formula, symmetry, theory, elastic constant (C11) [GPa], elastic constant (C12) [GPa], elastic constant (C13) [GPa], elastic constant (C22) [GPa], elastic constant (C23) [GPa], elastic constant (C33) [GPa]
FeNaGe2O6, "C2/c, no. 15", r²SCAN+U, 175, 61.5, 52.1, 153, 55.8, 201